r2SCAN run on HfO2 (P21/c), baddeleyite structure, axes a < b < c, β = 100°, in compression along [001], other stresses relaxed (remark: past the first instability in r2SCAN) finished: d(Hf–O) of the most stretched bond at compressive strain ε_c = 20% = 2.161 angstrom, d(Hf–O) of the most stretched bond at compressive strain ε_c = 22% = 2.180 angstrom, d(Hf–O) of the most stretched bond at compressive strain ε_c = 24% = 2.201 angstrom, d(Hf–O) of the most stretched bond at compressive strain ε_c = 25% = 2.217 angstrom, d(Hf–O) of the most stretched bond at compressive strain ε_c = 25.5% = 2.226 angstrom